When Ca₂Pd₆B (Fm3̄m, no. 225) is calculated with PBEsol, the incompressibility is 133 GPa.
We ran LDA on AgCuBi (I4/mmm, no. 139) and found that its incompressibility is 91 GPa.
When BaSrAg2P2 (P-3m1) is calculated with MACE-MPA-0 (machine-learned potential), the incompressibility is 54 GPa.
When MgLa₂Te₄ (R3̄m, no. 166) is calculated with rev-vdW-DF2, the incompressibility is 26 GPa.